Computed values

Within HSE06 hybrid DFT, the vacancy-B pair (V_N–B_Al) in 2H-aluminum nitride (spin magnetic moments of 1 and 0 μB in charge states -2 and -3, respectively, metastable in charge state -2) (remark: it has rearranged away from the named sites; one charge is never the lowest (negative U); the same atoms are lower as another defect) is found to have a mass-weighted displacement ΔQ between the charge states (-2/-3) of 1.98 amu^½ Å and a largest displacement of an atom between the charge states (-2/-3) of 0.27 Å.
Within HISS, the vacancy-Sr pair (V_O–Sr_Hf) in monoclinic hafnium dioxide [P21/c, monoclinic] (3-fold Hf-coordinated O site, mean distance 2.08 Å, total magnetic moment 0 μB for q = 0 and 1 μB for q = -1) is found to have a mass-weighted displacement ΔQ between the charge states (0/-1) of 3.59 amu^½ Å and a largest displacement of an atom between the charge states (0/-1) of 0.34 Å.